DFT results

crystal	symmetry	case	theory	remark	result
one Mg atom on defect-free freestanding single-layer 1T-HfS2	-	saddle-point geometry for through-sheet diffusion	r²SCAN+rVV10	the spin state depends on the k-mesh	Hirshfeld moment of Mg 0.02 μB; net spin moment 2 μB
interstitial H in amorphous Ga-Zn oxide (Ga:Zn = 1:2)	-	156-atom sample no. 6	HSE06	a learned potential made the glass; not checked against measurements; the RPA puts such levels lower in energy	transition level below conduction band (+1/-1, between each charge's most stable site, counting only the hydride at -1) -0.18 eV; transition level below conduction band (+1/-1, between each charge's most stable site) -0.18 eV
Nb_Mo with an adjacent Se vacancy in freestanding single-layer 2H-MoSe2	-	-	HSE06	not checked against measurements	binding energy (positive if they attract) (between neutral defects) 0.21 eV
hydroxylated α-cristobalite SiO2(101) with 4.9 single silanols per nm²	-	reaction O-SiHCl2* + H2O + H2O → O-SiHCl(OH)* + HCl + H2O (co-reactant's ligand exchange; following O-H* + SiHCl3 → O-SiHCl2* + HCl; the grafted Si is bonded to one O of the surface), surface supercell of 1.63 nm²	RPBE//r²SCAN+rVV10	not checked against measurements	co-adsorption energy of both molecules before reaction (negative if bound) -0.49 eV; reaction energy (from the separated reactants to the separated products) -0.12 eV; reaction energy (from the separated reactants to the separated products, at the best site found) -0.24 eV; reaction energy (from the separated reactants to the adsorbed products, before desorption) -0.53 eV; desorption energy of both gaseous products 0.41 eV
monoclinic hafnium dioxide	P21/c	Cr-on-Hf substitution (Cr_Hf), charge -2, spin 2, about C1 symmetry, nucleus: O with 2 Hf at 1.99 to 2.07 Å and 1 Cr at 2.00 Å, 2.0 Å from the atom with the most spin	r²SCAN on HSE06 geometries	in a test radical the isotropic part was over 25% off the all-electron value	isotropic ¹⁷O hyperfine coupling a 1.84 MHz; axial ¹⁷O hyperfine coupling b (A∥ = a + 2b) 0.41 MHz
wurtzite AlN with Y on 33.3% of the cation sites	-	(0001) film at +1% biaxial strain, one quasi-random Al32Y16N48 cell	LDA	not checked against measurements	lattice constant a 3.358 Å; lattice constant c 5.048 Å
isolated slab with 6 metal-atom layers built from bulk ferroelectric Pca21 Hf0.5Zr0.5O2 in the (010) orientation	-	polar axis along c, alternating Hf and Zr planes, 1 HCl adsorbed per 27 Å² surface cell on each side	r²SCAN+rVV10	not checked against measurements	mean bond length of Cl bound to 2 cations (at the surface) 2.73 Å; mean Bader charge of Cl bound to 2 cations (at the surface) -0.69 e; mean bond length of O bound to 2 cations (at the surface) 1.94 Å; mean Bader charge of O bound to 2 cations (at the surface) -1.17 e; mean bond length of O bound to 4 cations (at the surface) 2.20 Å; mean Bader charge of O bound to 4 cations (at the surface) -1.36 e
perovskite SrTiO3 with 7 Ca for Sr in 8 formula units	-	one quasi-random cell, stress-free, space group Pm, pseudocubic axes a ≤ b ≤ c, single domain at 0 K and fixed strain	r²SCAN+rVV10 with PBEsol's Born charges and ε∞	this method missed its lab check; a very soft mode makes the permittivity uncertain along one axis; functionals disagree over twofold along one direction; functionals disagree on how polar it is; the cell is polar, so this may be a frozen ferroelectric's response; omits the quantum motion that keeps real SrTiO3 non-polar	mean static permittivity 458; static permittivity along a 343; static permittivity along b 760; static permittivity along c 270
rearranged OH-terminated amorphous Al2O3 after adsorption of 5.4 HCl/nm²	-	removal of one surface atom as AlCl3(g), cell area 1.11 nm²	r²SCAN+rVV10	not checked against measurements; a rebuilt layer, which a real surface needn't reach; an upper bound; one patch of a glass that a learned potential made	removal energy (at the easiest site found, with any ligands taken from the surface) 3.09 eV
amorphous TiO2 with 4.1 OH per 100 Å² of surface	-	HfCl4 adsorbed on a full inhibitor layer of pyridine (bound by pyridine + H* → C5H6N*; 1.4 per nm²), supercell area of 1.46 nm²	r²SCAN+rVV10	not checked against measurements; includes a rearrangement of the surface; one patch of a glass that a learned potential made; the reference layer relaxed to a lower form	molecular adsorption energy (negative if bound) -1.64 eV
initially clean β-Si3N4(10-10) surface after adsorption of 2.3 HF molecules per nm²	-	cell area 1.32 nm²	r²SCAN+rVV10	a rebuilt layer, which a real surface needn't reach; from a provisional projection	mean ICOHP of the intact back bonds to Si before the modification (surface N bonded to 1 H of the added atoms) -10.63 eV; mean ICOHP of the intact back bonds to Si after the modification (surface N bonded to 1 H of the added atoms) -8.64 eV
gas-phase dissociation SiCl2(OMe) → SiCl2 + OCH3	-	-	CCSD(T)//ωB97X-D3(BJ)	not checked against measurements	bond dissociation energy at 0 K 3.06 eV